Simulation summary

- Al,Gd-codoped polar orthorhombic (Pca2_1) ZrO$_{2}$ with Al on 3.12% and Gd on 3.12% of the cation sites and compensating vacancies on 1.56% of the O sites, 0 GPa, one Zr$_{30}$AlGdO$_{63}$ quasirandom supercell, spatially uniform +P to −P switching, tetragonal pathway: r2SCAN+rVV10 (remark: not checked against measurements) ferroelectric switching barrier 21.0 meV per formula unit, reaction energy of polarization switching, E$_{final}$ − E$_{initial}$, without dopant rearrangement 8.5 meV per formula unit, half the switched polarization along c 43.8 μC/cm2
- clean W(110) surface, reaction [C4H11OSi]* + Hf(NMe2)4 → NMe2* + [C4H11OSi]Hf(NMe2)3* (Hf(NMe2)4 = tetrakis(dimethylamido)hafnium) at a full inhibitor layer of methoxytrimethylsilane (bound by SiMe3(OMe) → SiC4H11O* + ½ H2; 2.7 per nm²), at a gas pressure of 10 Pa, in a 1.48 nm² simulation cell: transition-state theory on optB88-vdW//r2SCAN+rVV10 (remark: not checked against measurements; an unconfirmed saddle; with estimated vibrations) log10(k/s⁻¹) from the adsorbed state at 250 °C -9.9
- amorphous indium gallium zinc oxide with an atomic ratio of In:Ga:Zn = 10:1:1, O atom (bonded to 3 In and 1 Zn; 3.19 Å from the defect) at an O vacancy (charge 0; the missing O was bonded to 3 In; nearest metals In at 2.0 Å, In at 2.1 Å, In at 2.3 Å, In at 2.9 Å and Zn at 3.2 Å): LAK on r2SCAN geometries (remark: such values missed their lab check; a learned potential made the glass; it may ionize in a larger cell) oxygen-17 quadrupolar coupling C_Q 1.51 MHz
- amorphous In-Ga mixed oxide with a molar In-to-Ga ratio of 3:1, O atom (bonded to 4 In; to 3 In without the defect; 3.54 Å from the defect) at an O vacancy holding one H (charge -1; as H on metal; the missing O was bonded to 3 In and 1 Ga; nearest metals Ga at 1.3 Å, In at 1.7 Å, In at 2.6 Å, In at 2.6 Å and In at 3.7 Å): DFT-r2SCAN (remark: such values missed their lab check; a learned potential made the glass; metals trap two of the electrons, and in HSE06 such forms are almost never as stable as charge +1) oxygen-17 quadrupolar coupling C_Q -2.54 MHz, EFG asymmetry parameter η 0.55